Computed values

In experiments on BeO (P42/mnm), a = 4.75, c = 2.74 Å (β) and the density is 2.69 g/cm³ (beta, tetragonal). Within r2SCAN, beta-BeO is found to have a lattice parameter a of 4.612 angstrom, a lattice parameter c of 2.686 angstrom, a D_calc of 2.908 g/cc, a mean NN distance of 1.614 angstrom, a shortest center-to-vertex distance in the Be coordination polyhedron of 1.614 angstrom and a d_max from Be to its first coordination shell of 1.674 angstrom. Within rVV10, MoAlOCl4 in C2 (on the lattice of MoTlOCl4) is found to have a density of states within about 0.2 eV of the Fermi energy of 0.087 states/eV per atom, a spin polarisation in the vicinity of the Fermi level of 99.59 % and a largest local spin magnetic moment μ_spin of 1.849 μB. Within r2SCAN, Na2CuAsTe4 in I-42m (remark: without LO-TO splitting) is found to have a highest optical phonon frequency at Γ of 205 cm⁻¹. Within PBEsol, TiPtZn in P4mm is found to have a ρλ perpendicular to the c-axis of 8.329 10⁻¹⁶ Ω m², a c-axis resistivity scaling figure of merit (ρ0λ) of 16.03 10⁻¹⁶ Ω m², a VRH Poisson's ratio of 0.301, a longitudinal wave speed cL in a polycrystal of 4.768 km s⁻¹, a S-wave velocity of the polycrystalline material of 2.543 km s⁻¹ and a Debye temperature from elastic constants of 346.1 K.